Simulation summary

Sc$_3$Zn$_2$Ga in P4/mmm, neutral Sc$_{Zn}$ defect, 24-atom supercell, referenced to the pure elements by DFT-HSE06 (remark: doubtful: it includes the strain energy of another functional's geometry) => ΔE$_f$ 2.05 eV
La3Ga3Ge in Imm2, neutral Ga-on-Ge antisite, 35-atom cell, from the pure elements by BEEF-vdW (remark: doubtful: it includes the strain energy of another functional's geometry) => ΔE$_f$ 0.33 eV
AgCuAl$_6$ in Fm-3m, neutral V$_{Ag}$ defect, 32-atom supercell, referenced to the pure elements by TM (remark: doubtful: it includes the strain energy of another functional's geometry) => ΔE$_f$ 0.55 eV
Pd$_3$Cu$_3$Ga$_2$ in Pmmm, neutral V$_{Cu}$ defect (next to 4 Cu, 4 Ga and 4 Pd), 32-atom supercell, referenced to the pure elements by optB88-vdW (remark: doubtful: it includes the strain energy of another functional's geometry) => ΔE$_f$ 0.47 eV
CaInO$_2$Cl in C2/m, neutral V$_{Cl}$ defect, 30-atom supercell, referenced to the pure elements by SevenNet-l3i5 (machine-learned potential) => ΔE$_f$ 2.82 eV
Ti$_3$Nb$_2$Al$_2$ in R-3m, neutral Al$_{Ti}$ defect (next to 4 Al, 6 Nb and 4 Ti), 28-atom supercell, referenced to the pure elements by DFT (LDA) (remark: doubtful: it includes the strain energy of another functional's geometry) => ΔE$_f$ -0.38 eV
ordered MgS$_{0.5}$Te$_{0.5}$ in I-42d, neutral Te$_{S}$ defect, 32-atom supercell, referenced to the pure elements by r2SCAN+SOC (remark: doubtful: it includes the strain energy of another functional's geometry) => ΔE$_f$ 1.40 eV
NbSe$_2$I$_2$, neutral V$_{Se}$ defect (site 1 of 2) in a sheet, 30-atom supercell, referenced to the pure elements by DFT-HSE06 (remark: doubtful: it includes the strain energy of another functional's geometry) => ΔE$_f$ 0.57 eV
La$_4$Pt in I4/m, neutral O$_{i}$ defect, 25-atom supercell, referenced to the pure elements by r2SCAN+D3(BJ)-ATM => ΔE$_f$ -5.70 eV
AuInCr$_4$S$_8$ in F-43m, neutral Au$_{Cr}$ defect, 28-atom supercell, referenced to the pure elements by MS0 (remark: doubtful: it includes the strain energy of another functional's geometry) => ΔE$_f$ 3.79 eV
Ti2CoCuAl4 in R-3m, neutral Al vacancy (8-fold site), 32-atom cell, from the pure elements by MACE-MPA-0 (machine-learned potential) => ΔE$_f$ -1.06 eV
Co$_2$Al$_3$ in I4/mmm, neutral V$_{Al}$ defect (next to 9 Al and 5 Co), supercell size: 25 atoms, chemical potential limit: Al-rich by DFT (LDA) (remark: doubtful: it includes the strain energy of another functional's geometry) => ΔE$_f$ 1.98 eV
Ti$_2$Ir$_3$Pt$_3$ in Pmmm, neutral Ir$_{Pt}$ defect (next to 6 Ir, 2 Pt and 4 Ti), 32-atom supercell, referenced to the pure elements by PET-OMat-S (machine-learned potential) => ΔE$_f$ 0.09 eV
Ta$_2$MoVS$_8$ in Pmm2, neutral H$_{i}$ defect, 24-atom supercell, referenced to the pure elements by DFT (LDA) (remark: doubtful: it includes the strain energy of another functional's geometry) => ΔE$_f$ -0.70 eV
BaAu$_2$SnSb in I-4m2, neutral V$_{Sb}$ defect, 25-atom supercell, referenced to the pure elements by DFT-HSE06 (remark: doubtful: it includes the strain energy of another functional's geometry) => ΔE$_f$ 1.02 eV
YAg$_5$Al$_7$ in C2, neutral V$_{Al}$ defect (next to 4 Ag and 6 Al), 26-atom supercell, referenced to the pure elements by DFT (LDA) (remark: doubtful: it includes the strain energy of another functional's geometry) => ΔE$_f$ 0.82 eV
Ti$_5$Mo$_3$N$_4$ in Pmm2, neutral Ti$_{i}$ defect, 24-atom supercell, referenced to the pure elements by GAM (remark: doubtful: it includes the strain energy of another functional's geometry) => ΔE$_f$ 5.26 eV
Ba$_6$Mg$_2$In in Fmmm, neutral V$_{Ba}$ defect (next to 9 Ba, 1 In and 3 Mg), 27-atom supercell, referenced to the pure elements by BEEF-vdW (remark: doubtful: it includes the strain energy of another functional's geometry) => ΔE$_f$ 1.47 eV
Cd$_8$S$_6$SeTe in R3m, neutral V$_{Cd}$ defect (site 7 of 8), 48-atom supercell, referenced to the pure elements by DFT (LDA) (remark: doubtful: it includes the strain energy of another functional's geometry) => ΔE$_f$ 3.82 eV
TiWN$_2$ in P3m1, neutral V$_{Ti}$ defect (site 2 of 2), 32-atom supercell, referenced to the pure elements by r2SCAN+SOC => ΔE$_f$ 2.82 eV
CaLa$_2$RuO$_6$ in P2$_1$/c, neutral La$_{i}$ defect, 40-atom supercell, referenced to the pure elements by DFT-r2SCAN => ΔE$_f$ 2.50 eV
Pd$_5$Au$_2$Cu in Pbam, neutral Pd$_{Cu}$ defect, 32-atom supercell, referenced to the pure elements by optB88-vdW (remark: doubtful: it includes the strain energy of another functional's geometry) => ΔE$_f$ 0.35 eV
CaH4SeO6 in C2/c, neutral O vacancy (next to 2 H), 24-atom cell, from the pure elements by MACE-MPA-0 (machine-learned potential) => ΔE$_f$ 3.73 eV
Sn$_2$Ge$_5$Si$_5$ in P-4m2, neutral Ge$_{Si}$ defect (next to 4 Sn), 48-atom supercell, referenced to the pure elements by DFT-HSE06 (remark: doubtful: it includes the strain energy of another functional's geometry) => ΔE$_f$ -0.14 eV